When an In atom (neighbours O at 2.05, 2.15, 2.16, 2.21, 2.22 and 2.25 Å; nearest metal Ga at 3.01 Å) in a-InGaZnO4 obtained at a quenching rate of 3 K ps⁻¹ (no defects, quench #4) is calculated with HSE06 ΔSCF on r²SCAN geometries (remark: not checked against measurements; a learned potential made the glass), the E_B(In 3d) − ⟨E_B(In 3d, defect-free film)⟩ is -0.08 eV.

We ran r²SCAN ΔSCF on an yttrium dopant on an indium site (YIn) in cubic indium(III) oxide (charge 0, on the In site with 6 O at 2.13 to 2.23 Å, atom: In with 6 O at 2.13 to 2.23 Å, 5.1 Å from the defect) (remark: such values missed their lab check, which had only other elements) and found that its In 3d BE shift referenced to the same crystallographic site in the pristine host is -0.04 eV, its In 3d core-level shift with respect to the site-averaged pristine bulk value is -0.02 eV, its In 3d BE shift due to initial-state effects, relative to the same lattice site in the pristine bulk is -0.04 eV and its ΔE_B(In 3d) due to final-state effects (vs. the same site in the pristine host) is 0.00 eV.

We ran LAK ΔSCF on r²SCAN geometries on an In atom (with a share of the trapped electrons; neighbours O at 2.12, 2.18, 2.34 and 2.49 Å; nearest metal In at 2.79 Å; 3.41 Å from the defect) at interstitial H (charge -1; as a hydroxyl; nearest metals Ga at 2.4 Å, In at 2.4 Å, Ga at 2.4 Å, In at 2.7 Å and Ga at 2.7 Å) in non-crystalline In-Ga oxide of metal composition In:Ga = 2:1 (remark: not checked against measurements; a learned potential made the glass; the structure isn't a minimum in HSE06; metals trap two of the electrons, and in HSE06 such forms are almost never as stable as charge +1; without the cell's charged background, about 0.2 eV higher per unit of positive charge) and found that its E_B(In 3d) − ⟨E_B(In 3d, defect-free film)⟩ is -0.19 eV.

When an In atom (bonded to 5 O at 2.12 to 2.35 Å and 1 N at 2.26 Å; bonded to the added N; 1.0 Å into the amorphous InGaZnO4 from the interface) at an O vacancy with added NH (charge +2; 1.4 Å into the amorphous InGaZnO4 from the interface) in a stack of bilayer of a-Al2O3 on top of a-InGaZnO4 is calculated with HSE06 ΔSCF (remark: atoms' shifts narrowly missed their lab check; one small model of the interface; includes a wider rearrangement of the stack; the passivant doesn't stay bonded at the defect), the XPS binding-energy shift of In 3d from the same atom's defect-free value is 0.28 eV.

When an In atom (neighbours O at 2.08, 2.11, 2.19, 2.23, 2.46 and 2.48 Å; nearest metal Ga at 3.17 Å; 2.74 Å from the defect) at interstitial H (charge +1; as a hydroxyl; nearest metals In at 2.7 Å, In at 2.8 Å, In at 2.8 Å, In at 3.0 Å and In at 3.0 Å) in non-crystalline In-Ga oxide of metal composition In:Ga = 3:1 is calculated with r²SCAN ΔSCF (remark: not checked against measurements; a learned potential made the glass; includes a lasting rearrangement of the glass; without the cell's charged background, about 0.2 eV higher per unit of positive charge), the E_B(In 3d) − ⟨E_B(In 3d, defect-free film)⟩ is 0.49 eV.